{"compound": "β-ZrNCl", "system": "nanosheet, 1L", "method": "r²SCAN+D3(BJ)", "directional harmonic mean hole mass ⟨1/mh*⟩⁻¹ [m_0]": 2.220}
{"compound": "barium zirconium titanium oxide Ba2ZrTiO6", "space_group": "P4mm", "method": "DFT (r2SCAN)", "remark": "doubtful", "directional harmonic mean hole mass ⟨1/mh*⟩⁻¹ [m_0]": 1.283}
{"compound": "WMoSe3Te", "space_group": "C2/m", "method": "r²SCAN+D3(BJ)", "directional harmonic mean hole mass ⟨1/mh*⟩⁻¹ [m_0]": 1.081}
{"compound": "La2YLuO6", "space_group": "P3m1", "method": "DFT-PBEsol", "remark": "doubtful", "directional harmonic mean hole mass ⟨1/mh*⟩⁻¹ [m_0]": 1.193}
{"compound": "Ga4AlP2As3", "space_group": "R3m", "method": "AM05", "directional harmonic mean hole mass ⟨1/mh*⟩⁻¹ [m_0]": 0.169}
{"compound": "lead oxide PbO", "space_group": "Pmn21", "system": "nanosheet, 2 ML", "method": "PBE+D3(BJ)", "remark": "doubtful", "directional harmonic mean hole mass ⟨1/mh*⟩⁻¹ [m_0]": 2.566}
{"compound": "BiSb5Se2Te7", "space_group": "Cm", "system": "nanosheet, 2 ML", "method": "r²SCAN+D3(BJ)", "directional harmonic mean hole mass ⟨1/mh*⟩⁻¹ [m_0]": 1.089}
{"compound": "orthorhombic GeS", "space_group": "Pnma", "system": "nanosheet, 1L", "method": "vdW-DF-C09", "remark": "doubtful: it relaxed to a cell whose proportions differ from the given one's by over 8%", "directional harmonic mean hole mass ⟨1/mh*⟩⁻¹ [m_0]": 0.210}
{"compound": "Sn3SSe5", "system": "nanosheet", "method": "DFT (r2SCAN)", "directional harmonic mean hole mass ⟨1/mh*⟩⁻¹ [m_0]": 0.406}
{"compound": "SnPt2S2Se4", "space_group": "C2", "method": "DFT (LDA)", "directional harmonic mean hole mass ⟨1/mh*⟩⁻¹ [m_0]": 0.632}
{"compound": "SnSi2Ge3C6", "space_group": "Cm", "method": "GFN1-xTB (tight binding)", "directional harmonic mean hole mass ⟨1/mh*⟩⁻¹ [m_0]": 0.978, "energy of mixing ΔE_mix (reference states: SnSi5C6 and SnGe5C6, both in space group Cm) [meV/atom]": -65.17}
{"compound": "MgGeTi2O6", "space_group": "R3", "method": "DFT (LDA)", "directional harmonic mean hole mass ⟨1/mh*⟩⁻¹ [m_0]": 7.898}
{"compound": "ScIn2Ga3N6", "space_group": "Cm", "method": "PW91", "directional harmonic mean hole mass ⟨1/mh*⟩⁻¹ [m_0]": 0.464}
{"compound": "scandium copper indium oxide ScCu2InO4", "space_group": "C2/m", "method": "PBE+U", "remark": "doubtful", "directional harmonic mean hole mass ⟨1/mh*⟩⁻¹ [m_0]": 2.831}
{"compound": "Cd3F2Cl4", "space_group": "I4/mmm", "method": "PBE+D3", "directional harmonic mean hole mass ⟨1/mh*⟩⁻¹ [m_0]": 0.864}
{"compound": "lanthanum lutetium zirconium oxide LaLuZr2O7", "space_group": "Imma", "method": "DFT-PBE", "remark": "doubtful", "directional harmonic mean hole mass ⟨1/mh*⟩⁻¹ [m_0]": 1.411}
{"compound": "CsLiBrCl", "space_group": "P4/nmm", "method": "DFT-PBE", "remark": "doubtful", "directional harmonic mean hole mass ⟨1/mh*⟩⁻¹ [m_0]": 0.883}
{"compound": "LuTaO4", "space_group": "I41/amd", "method": "DFT (r2SCAN)", "directional harmonic mean hole mass ⟨1/mh*⟩⁻¹ [m_0]": 1.589}
{"compound": "lithium bismuth iodide LiBiI4", "space_group": "Imma", "method": "DFT-PBE", "remark": "doubtful", "directional harmonic mean hole mass ⟨1/mh*⟩⁻¹ [m_0]": 1.559}
{"compound": "calcium osmium hydride Ca2OsH6", "space_group": "Fm-3m", "method": "DFT-PBEsol", "remark": "doubtful", "directional harmonic mean hole mass ⟨1/mh*⟩⁻¹ [m_0]": 7.085}
{"compound": "Al4AsP3", "space_group": "P-43m", "method": "LAK", "directional harmonic mean hole mass ⟨1/mh*⟩⁻¹ [m_0]": 0.355, "G_VRH [GPa]": 54.09, "aggregate Young's modulus Y (VRH) [GPa]": 134.1, "Γ-point frequency of the computational cell's topmost phonon branch [1/cm]": 431.9, "energy of mixing ΔE_mix (reference states: AlAs and AlP, both in space group F-43m) [meV/atom]": 7.644, "VRH Poisson's ratio": 0.240}
{"compound": "magnesium zinc cadmium oxide Mg2ZnCd3O6", "space_group": "Cm", "method": "DFT (r2SCAN)", "directional harmonic mean hole mass ⟨1/mh*⟩⁻¹ [m_0]": 0.709, "energy of mixing ΔE_mix (reference states: MgZn2O3 and MgCd2O3, both in space group Cm) [meV/atom]": -3.647}
{"compound": "yttrium scandium aluminum nitride YSc2AlN4", "space_group": "C2/m", "method": "DFT-PBE", "directional harmonic mean hole mass ⟨1/mh*⟩⁻¹ [m_0]": 0.406, "G_VRH [GPa]": 124.1, "aggregate Young's modulus Y (VRH) [GPa]": 304.2, "VRH Poisson's ratio": 0.226, "longitudinal wave velocity of the polycrystalline aggregate [km s⁻¹]": 8.681}
{"compound": "Ge3Si5", "space_group": "Cm", "method": "SCAN", "directional harmonic mean hole mass ⟨1/mh*⟩⁻¹ [m_0]": 0.181}
{"compound": "In4AlGa3S3Se5", "space_group": "Pm", "method": "PBE+D3(BJ)", "directional harmonic mean hole mass ⟨1/mh*⟩⁻¹ [m_0]": 0.238, "energy of mixing ΔE_mix (reference states: In4Ga4S3Se5 and In4Al4S3Se5, both in space group Pm) [meV/atom]": -0.524}
{"compound": "CdTeMoO6", "space_group": "P-421m", "system": "nanosheet, 2 ML", "method": "r²SCAN+D3(BJ)", "directional harmonic mean hole mass ⟨1/mh*⟩⁻¹ [m_0]": 3.713}
{"compound": "scandium aluminum indium nitride Sc6AlInN8", "space_group": "P2", "method": "DFT-PBEsol", "directional harmonic mean hole mass ⟨1/mh*⟩⁻¹ [m_0]": 0.453, "energy of mixing ΔE_mix (reference states: Sc3InN4 and Sc3AlN4, both in space group P2/c) [meV/atom]": 14.04}
{"compound": "6R-PbI2", "system": "nanosheet, 1L", "method": "DFT (LDA)", "directional harmonic mean hole mass ⟨1/mh*⟩⁻¹ [m_0]": 1.107}
{"compound": "scandium aluminum niobium oxide ScAlNb2O8", "space_group": "C222", "method": "DFT-PBEsol", "remark": "doubtful", "directional harmonic mean hole mass ⟨1/mh*⟩⁻¹ [m_0]": 3.607}
{"compound": "Zr8N8Cl6IBr", "system": "nanosheet", "method": "DFT-PBE", "directional harmonic mean hole mass ⟨1/mh*⟩⁻¹ [m_0]": 0.479}
{"compound": "AlGaTeSe", "space_group": "P3m1", "method": "DFT (LDA)", "directional harmonic mean hole mass ⟨1/mh*⟩⁻¹ [m_0]": 0.195, "energy of mixing ΔE_mix (reference states: Ga2TeSe and Al2TeSe, both in space group P-6m2) [meV/atom]": -6.925}
{"compound": "In3Al2GaN6", "space_group": "Cm", "method": "DFT (r2SCAN)", "directional harmonic mean hole mass ⟨1/mh*⟩⁻¹ [m_0]": 0.478}